Task: estimate the r²SCAN+rVV10 with HSE06 band edges result for P-1 Te3SeO8(001) on Cmcm KCuO2(010).
Answer: valence-band edge of the film above that of the substrate -1.82 eV and conduction-band edge of the film above that of the substrate -0.849 eV